First-principles data

1. fluorinated m-HfO2(-111) slab with 18.3 F atoms per nm² of surface, surface Hf atom (bonded to 4 F and 4 O; 2.2 Å below the adsorbate-free surface's top heavy atom) beside reacted AlHMe2 (split into CH3Al (on F) and CH4 (with no bond to the surface)), coverage 0.76 per nm²: HSE06 ΔSCF on r2SCAN+rVV10 geometries (remark: its lab check passed, but had no case like this; the surface is metastable, as it has a lower form; its calibration, in a metal, may not carry over; other products may be lower; less sure, as electrons probably drifted into a level that the hole pulls down; less sure for a transition metal in a compound) Hf 4f7/2 BE (vs. E_vac of the adsorbate-free surface, one-point calibration to experiment) 24.90 eV